BiK2O6Ta (No. 225) / r²SCAN / electron band mass: 0.27 m₀
NaScS2 (R3m) / M11-L (remark: doubtful) / electron band mass: 1.17 m₀